First-principles data

| crystal | system | functional | remark | result |
|---|---|---|---|---|
| trimethylsilylated amorphous SiO2 (2.1 OSi(CH3)3 nm⁻², 2.1 OH nm⁻²) | etch step (*O)3Si(OH) + HF(g) + NH3(g) → (*O)2SiF(OH) + *OH + NH3(g) (HF breaking the Si-O back bond, with NH3 as the proton's relay), at the silicon atom originally bound to oxygen at 1.60, 1.61, 1.62 and 1.65 Å, with the 1.61 Å bond being cleaved, 1.45 nm² slab model | r²SCAN+rVV10 | this method missed its lab check on barriers; a lower path may exist; a proton is already shared or passed in the adsorbed state; one patch of a glass that a learned potential made; one site of one small amorphous model | activation barrier (from the adsorbed state) 1.64 eV |
| otherwise H-covered Si(110) | reaction GeCl3* + H* → GeCl2* + HCl(g) (elimination from an adsorbed fragment; the group's Cl leaves with the other site's H) at two bonded surface atoms (Si-GeCl3 and Si-H), 1.25 nm² cell | HSE06-D3(BJ)//r²SCAN+rVV10 with a ωB97M-V cluster correction | not checked against measurements; the saddle may be that of another motion | activation barrier 2.62 eV; reverse barrier (from the adsorbed products) 0.42 eV |